{"formula": "Y3BC3", "sg": "Cmcm", "xc": "r²SCAN", "Y 4d partial density of states at the Fermi level per eV per Y atom": 0.13, "B 2p partial density of states at the Fermi level per eV per B atom": 0.007, "C 2p partial density of states at the Fermi level per eV per C atom": 0.079}
{"formula": "Ag2Au5Ga", "sg": "Pbam", "xc": "r²SCAN", "Ag 4d partial density of states at the Fermi level per eV per Ag atom": 0.051, "Au 5d partial density of states at the Fermi level per eV per Au atom": 0.083, "Ga 4s partial density of states at the Fermi level per eV per Ga atom": 0.13, "Ga 4p partial density of states at the Fermi level per eV per Ga atom": 0.44}
{"formula": "NiPt4Zn5", "sg": "P4/mmm", "xc": "r²SCAN", "Ni 3d partial density of states at the Fermi level per eV per Ni atom": 0.39, "Pt 5d partial density of states at the Fermi level per eV per Pt atom": 0.18, "Zn 3d partial density of states at the Fermi level per eV per Zn atom": 0.008}
{"formula": "V3Ni12Al", "sg": "P4/mmm", "xc": "r²SCAN", "V 3d partial density of states at the Fermi level per eV per V atom": 1.92, "Ni 3d partial density of states at the Fermi level per eV per Ni atom": 0.44, "Al 3p partial density of states at the Fermi level per eV per Al atom": 0.26}